r2SCAN predicts that tetragonal SrSc4Mg5 in No. 123 has a DOS at E_F of 0.88 per eV per atom.

r2SCAN predicts that orthorhombic MnFe14Co in No. 65 has a DOS at E_F of 0.60 per eV per atom.

r2SCAN+rVV10 predicts that orthorhombic Sr4Rh in No. 65 has a DOS at E_F of 0.62 per eV per atom.

r2SCAN gives orthorhombic WPd4Ag in No. 47 a DOS at E_F of 0.50 per eV per atom.

r2SCAN predicts that orthorhombic CaPd5Ge2 in No. 71 has a DOS at E_F of 0.40 per eV per atom.

r2SCAN predicts that orthorhombic Sr2Au3Ga2 in No. 63 has a DOS at E_F of 0.37 per eV per atom.

r2SCAN predicts that monoclinic Y2Ir3Al9 in No. 15 has a DOS at E_F of 0.30 per eV per atom.

r2SCAN gives ScTiCu4ZnAl in P4/mmm a DOS at E_F of 0.35 per eV per atom.

r2SCAN predicts that monoclinic MnPt8Cu2 in No. 12 has a DOS at E_F of 0.80 per eV per atom.

r2SCAN+rVV10 predicts that orthorhombic Y5Sb3 in No. 62 has a DOS at E_F of 0.67 per eV per atom.

r2SCAN predicts that orthorhombic La2Ni3Si5 in No. 72 has a DOS at E_F of 0.30 per eV per atom.

r2SCAN predicts that tetragonal BaRhSn5 in No. 123 has a DOS at E_F of 0.27 per eV per atom.

r2SCAN predicts that cubic SrLaAgGe in No. 216 has a DOS at E_F of 0.18 per eV per atom.

r2SCAN gives rhombohedral Y4Rh9Si5 in No. 166 a DOS at E_F of 0.43 per eV per atom.

r2SCAN predicts that SrCaPd4Sn2 in P-6m2 has a DOS at E_F of 0.50 per eV per atom.

r2SCAN gives Sc2C in P-3m1 a DOS at E_F of 0.45 per eV per atom.

r2SCAN predicts that orthorhombic Ca2Cu2Zn in No. 71 has a DOS at E_F of 0.57 per eV per atom.

r2SCAN gives monoclinic Hf3Pd2Al4 in No. 12 a DOS at E_F of 0.57 per eV per atom.

r2SCAN predicts that tetragonal TiNbV in No. 129 has a DOS at E_F of 1.01 per eV per atom.

r2SCAN predicts that orthorhombic Y6InS4 in No. 63 has a DOS at E_F of 0.44 per eV per atom.

r2SCAN gives orthorhombic SrGa in No. 63 a DOS at E_F of 0.80 per eV per atom.

r2SCAN gives TiBi in P63/mmc a DOS at E_F of 0.72 per eV per atom.

r2SCAN+rVV10 gives hexagonal Sr2Au2SbAs in No. 187 a DOS at E_F of 0.059 per eV per atom.

r2SCAN predicts that SrMgAuZn2 in Imm2 has a DOS at E_F of 0.51 per eV per atom.

r2SCAN predicts that monoclinic LaYbAl3O7 in No. 4 has a DOS at E_F of 0.16 per eV per atom.

r2SCAN+rVV10 gives monoclinic La6Sb5Se in No. 12 a DOS at E_F of 0.23 per eV per atom.

r2SCAN predicts that tetragonal CoPt3 in No. 123 has a DOS at E_F of 0.77 per eV per atom.

r2SCAN gives orthorhombic Hf2Ni2Ga in No. 65 a DOS at E_F of 0.60 per eV per atom.

r2SCAN gives orthorhombic Sc6Cu5In in No. 65 a DOS at E_F of 0.60 per eV per atom.

r2SCAN predicts that RhPdCuIn in F-43m has a DOS at E_F of 0.19 per eV per atom.

r2SCAN gives Ta2CrB2 in P4/mbm a DOS at E_F of 0.27 per eV per atom.

r2SCAN predicts that tetragonal Ba3Zr2O6 in No. 139 has a DOS at E_F of 0.10 per eV per atom.